Computed values

CH₃C(C)(CH₃)NH₂ on Ni(111) / rev-vdW-DF2 / shortest C-Ni distance (adsorbate C, surface Ni): 1.83 Å / shortest N-Ni distance (adsorbate N, surface Ni): 2.05 Å / maximum C-C bond length within the adsorbate: 1.53 Å / d(C–N) in the adsorbate: 1.53 Å